{"compound": "amorphous InGaZnO4 (cooled at 270 K/ps)", "system": "In atom (with a share of the trapped electrons; neighbours O at 2.22, 2.24 and 2.36 Å; nearest metal Ga at 3.05 Å; 2.69 Å from the defect) at interstitial H (charge -1; as a hydroxyl; nearest metals Zn at 2.5 Å, In at 2.5 Å, In at 2.7 Å, Zn at 2.7 Å and Zn at 2.8 Å)", "method": "HSE06 on r2SCAN geometries", "remark": "such values missed their lab check, which had only other elements; a learned potential made the glass; the structure isn't a minimum in HSE06; it may ionize in a larger cell; metals trap two of the electrons, and in HSE06 such forms are almost never as stable as charge +1; includes a lasting rearrangement of the glass", "¹¹⁵In nuclear quadrupole coupling constant (C_Q) [MHz]": -289, "EFG tensor asymmetry": 0.41}